Simulation summary

r2SCAN gives Zr17N18 [R-3m] a mass per unit volume of 7.02 g/cm^3, an energy relative to the most stable decomposition products of 62 meV atom⁻¹, a cohesion energy of 7.09 eV/atom and a total density of states (TDOS) at E_F of 0.21 per eV per atom.
When CdSnAs2 (I-42d) is measured, the density is 5.716 g/cm³ (chalcopyrite, 298 K, X-ray). r2SCAN+rVV10 gives chalcopyrite cadmium tin diarsenide a mass per unit volume of 5.65 g/cm^3, an energy relative to the most stable decomposition products of -52 meV atom⁻¹, a cohesion energy of 2.91 eV/atom and a total density of states (TDOS) at E_F of 0.00 per eV per atom.
Experiment gives PbSnO3 (phase not stated) a density of 8.1 g/cm³. r2SCAN predicts that lead metastannate [Imma] has a mass per unit volume of 9.19 g/cm^3, an energy relative to the most stable decomposition products of 65 meV atom⁻¹ and a cohesion energy of 4.49 eV/atom.
r2SCAN predicts that Hf₅O₉S [P2₁/c] has a mass per unit volume of 9.70 g/cm^3, an energy relative to the most stable decomposition products of 38 meV atom⁻¹ and a cohesion energy of 7.59 eV/atom.
r2SCAN predicts that VFe₇Co₄ [Immm] has a mass per unit volume of 8.09 g/cm^3, an energy relative to the most stable decomposition products of 31 meV atom⁻¹, a cohesion energy of 4.84 eV/atom and a total density of states (TDOS) at E_F of 0.34 per eV per atom.
r2SCAN+rVV10 gives Ca₂BiRu₂O₇ [Cmc2₁] a mass per unit volume of 6.74 g/cm^3, an energy relative to the most stable decomposition products of 86 meV atom⁻¹, a cohesion energy of 5.24 eV/atom and a total density of states (TDOS) at E_F of 0.18 per eV per atom.
r2SCAN+rVV10 predicts that FeW₄(N₂)₂(N₃)₂₂Br [P1] has a mass per unit volume of 2.79 g/cm^3, an energy relative to the most stable decomposition products of 640 meV atom⁻¹ and a cohesion energy of 4.44 eV/atom.
r2SCAN+rVV10 gives VTc2Ge [Fm-3m] a mass per unit volume of 9.76 g/cm^3, an energy relative to the most stable decomposition products of -38 meV atom⁻¹, a cohesion energy of 5.96 eV/atom and a total density of states (TDOS) at E_F of 0.47 per eV per atom.
r2SCAN gives Sr₂IrTaO₆ [I4/m] a mass per unit volume of 8.47 g/cm^3, an energy relative to the most stable decomposition products of 12 meV atom⁻¹ and a cohesion energy of 6.23 eV/atom.
r2SCAN gives HoAgO2 [R-3m] a mass per unit volume of 7.82 g/cm^3 and an energy relative to the most stable decomposition products of -3 meV atom⁻¹.
r2SCAN gives La₂HfN₂S₂ [I4₁/acd] a mass per unit volume of 6.76 g/cm^3, an energy relative to the most stable decomposition products of -13 meV atom⁻¹ and a cohesion energy of 6.45 eV/atom.
In experiments on NiSe (phase not stated), the density is 7.2 g/cm³ (300 K) and the cohesive energy is 728 kJ/mol (heats of formation). r2SCAN predicts that nickel(II) selenide [Cmcm] has a mass per unit volume of 7.04 g/cm^3, an energy relative to the most stable decomposition products of 98 meV atom⁻¹, a cohesion energy of 3.84 eV/atom and a total density of states (TDOS) at E_F of 0.50 per eV per atom.
r2SCAN gives Pd₈As [Cmmm] a mass per unit volume of 11.06 g/cm^3, an energy relative to the most stable decomposition products of 10 meV atom⁻¹, a cohesion energy of 4.14 eV/atom and a total density of states (TDOS) at E_F of 0.82 per eV per atom.
PBEsol predicts that ZrRuB [Pmma] has a mass per unit volume of 8.66 g/cm^3, an energy relative to the most stable decomposition products of 50 meV atom⁻¹ and a total density of states (TDOS) at E_F of 0.32 per eV per atom.
r2SCAN+rVV10 predicts that Sc₃AsSe₃ [Pm-3m] has a mass per unit volume of 4.73 g/cm^3, an energy relative to the most stable decomposition products of 106 meV atom⁻¹ and a cohesion energy of 5.17 eV/atom.
r2SCAN gives CsSc₂Zr₁₄Ga₄Si₁₀Sb₂ [Cmmm] a mass per unit volume of 5.85 g/cm^3, an energy relative to the most stable decomposition products of 25 meV atom⁻¹, a cohesion energy of 5.50 eV/atom and a total density of states (TDOS) at E_F of 0.48 per eV per atom.